Computed values

hafnium dioxide (HfO$_{2}$) (Pca2$_{1}$), vacancy–Zr defect pair ($\mathrm{V_{Hf}}$–$\mathrm{Zr_{Hf}}$)
functional: HSE06
remark: Zr_Hf–v_Hf(-4) may not be converged; Zr_Hf–v_Hf can rearrange into a lower defect; v_Hf(-4) may not be converged; v_Hf can rearrange into a lower defect
E$_{b}$ (Fermi level in the middle of the gap, positive means attraction): 0.06 eV
E$_{b}$ (Fermi level at the conduction band minimum, positive means attraction): -0.35 eV